formula & symmetry & system & theory & remark & K (= Z*$_{w}$·ρ, j ∥ jump direction, negative along the electron flow) [μΩ cm] \\
\hline
rhodium & #225 & exchange of a solute Pd atom with a neighboring Rh vacancy, 2.69 Å jump with fractional vector 0, 0.5, 0.5 & r2SCAN + a wind-force scattering model & this method missed its lab check; the calculated sign isn't robust; its sign is often wrong in transition metals & -17 \\